First-principles data

Compound	Symmetry	Functional	Result	observed
BaSrF4	I41/amd	r²SCAN	fully quasi-harmonic mean linear thermal expansivity at T = 300 K computed with r2SCAN 20.6 ppm/°C; r²SCAN fraction of the positive part of CTE(300 K) compensated by modes with γ_i < 0 0.00 %; absolute difference between the r2SCAN mean linear thermal expansion coefficient at 300 K and 17 × 10⁻⁶/K 1.6 ppm/°C	-
NiGe2O6	P42/mnm	r²SCAN	fully quasi-harmonic mean linear thermal expansivity at T = 300 K computed with r2SCAN 5.5 ppm/°C; r²SCAN fraction of the positive part of CTE(300 K) compensated by modes with γ_i < 0 0.00 %; r2SCAN-calculated κ_ph/CLTE at T = 300 K 6.63 MW/m	-
Li4ZnGa2	R3m	r²SCAN	fully quasi-harmonic mean linear thermal expansivity at T = 300 K computed with r2SCAN 34.3 ppm/°C; r²SCAN fraction of the positive part of CTE(300 K) compensated by modes with γ_i < 0 0.00 %; E·⟨α_L⟩² (⟨α_L⟩ from r2SCAN at T = 300 K) 76.9 J/(m³ K²)	-
Ru7Pd5As36	P-3	r²SCAN	fully quasi-harmonic mean linear thermal expansivity at T = 300 K computed with r2SCAN 7.9 ppm/°C; r²SCAN fraction of the positive part of CTE(300 K) compensated by modes with γ_i < 0 0.00 %	-
MgO	Fm-3m	r²SCAN	fully quasi-harmonic mean linear thermal expansivity at T = 300 K computed with r2SCAN 11.2 ppm/°C; r²SCAN fraction of the positive part of CTE(300 K) compensated by modes with γ_i < 0 0.00 %	linear thermal expansion coefficient = 13 10⁻⁶/K (periclase)
Hf2Ir5Be2Al	P4/mbm	r²SCAN	fully quasi-harmonic mean linear thermal expansivity at T = 300 K computed with r2SCAN 7.4 ppm/°C; r²SCAN fraction of the positive part of CTE(300 K) compensated by modes with γ_i < 0 0.00 %; per-kelvin thermal expansion mismatch stress on a silicon wafer (using the r2SCAN expansivity) 2.11 MPa/K	-
EuPd3Se4	Pm-3n	r²SCAN	fully quasi-harmonic mean linear thermal expansivity at T = 300 K computed with r2SCAN 9.2 ppm/°C; r²SCAN fraction of the positive part of CTE(300 K) compensated by modes with γ_i < 0 6 %; r2SCAN estimate of the isochoric thermal pressure slope dP_th/dT at high T 2.35 MPa/K	-
ScAl3Se6	P-31c	r²SCAN	fully quasi-harmonic mean linear thermal expansivity at T = 300 K computed with r2SCAN 12.3 ppm/°C; r²SCAN fraction of the positive part of CTE(300 K) compensated by modes with γ_i < 0 1 %	-